calcium pyrotantalate (No. 74), (100) face by r2SCAN meta-GGA => surface energy 1.46 J/m²
BiCs₃Te₃ (No. 15), (101) face by r2SCAN+rVV10 => surface energy 0.20 J/m²
TlNbI3Br2Cl (P1), (110) surface by r2SCAN+rVV10 (remark: may be polar) => surface energy 0.18 J/m²
Be₄MgSe₄S (No. 160), (112̄3) face by r2SCAN+rVV10 => surface energy 0.78 J/m²
In₂Pd₅Li₂ (No. 123), (201) face by r2SCAN meta-GGA => surface energy 1.17 J/m²
CdCo₄Sc (No. 216), (311) face by r2SCAN meta-GGA => surface energy 1.94 J/m²
TaBP2O9 (I-4c2), (100) surface by r2SCAN meta-GGA => surface energy 1.17 J/m²
Na₄F (No. 166), (011̄8) face by r2SCAN meta-GGA => surface energy 0.24 J/m²